Computed values

When a self-trapped electron in ZnGaAlO4 (Imma) is calculated with r2SCAN (remark: no self-trapped carrier was found), the trapping energy E_trap is 0.00 eV.
When a small electron polaron in Li2O2 (C2/m, monoclinic) is calculated with r2SCAN, the trapping energy E_trap is 2.15 eV, the energy level below the conduction band minimum is 3.69 eV, the energy cost of the lattice distortion is 1.54 eV and the hopping activation energy Ea is 0.79 eV.
We ran r2SCAN+rVV10 on a hole trapped by its own lattice distortion in chalcopyrite CdSnP2 (remark: no self-trapped carrier was found) and found that its trapping energy E_trap is 0.00 eV.
We ran r2SCAN+rVV10 on a small electron polaron in MgZn2Te3 (Cc, monoclinic) (remark: no self-trapped carrier was found) and found that its trapping energy E_trap is 0.00 eV.
We ran r2SCAN on a hole trapped by its own lattice distortion in high-temperature Y(BH4)3 and found that its trapping energy E_trap is 0.84 eV, its energy level above the valence band maximum is 2.90 eV, its energy cost of the lattice distortion is 2.06 eV and its hopping activation energy Ea is 0.17 eV.
We ran r2SCAN on a small electron polaron in BaSi6N8 (Imm2, orthorhombic) (remark: the carrier may be free) and found that its trapping energy E_trap is 0.38 eV, its energy level below the conduction band minimum is 1.16 eV and its energy cost of the lattice distortion is 0.78 eV.
When a hole trapped by its own lattice distortion in Bi4Ge3O12 (I-43d, cubic) is calculated with r2SCAN, the trapping energy E_trap is 0.36 eV, the energy level above the valence band maximum is 0.96 eV and the energy cost of the lattice distortion is 0.60 eV.
We ran r2SCAN+rVV10 on a hole trapped by its own lattice distortion in CsPrS2 (R-3m, rhombohedral) and found that its trapping energy E_trap is 0.08 eV, its energy level above the valence band maximum is 0.45 eV and its energy cost of the lattice distortion is 0.37 eV.
We ran r2SCAN+rVV10 on a hole trapped by its own lattice distortion in Na3SiSe4 (P21/c, monoclinic) and found that its trapping energy E_trap is 0.31 eV, its energy level above the valence band maximum is 1.13 eV and its energy cost of the lattice distortion is 0.82 eV.
We ran r2SCAN+rVV10 on a self-trapped electron in ZnIn2Se2S2 (P1) (remark: no self-trapped carrier was found) and found that its trapping energy E_trap is 0.00 eV.
We ran r2SCAN on a hole trapped by its own lattice distortion in Y5ScN6 (C2/m, monoclinic) (remark: no self-trapped carrier was found) and found that its trapping energy E_trap is 0.00 eV.
We ran r2SCAN on a self-trapped electron in BaMo4O8(PO4)2 (I-42m) and found that its trapping energy E_trap is 0.57 eV, its energy level below the conduction band minimum is 1.39 eV and its energy cost of the lattice distortion is 0.82 eV.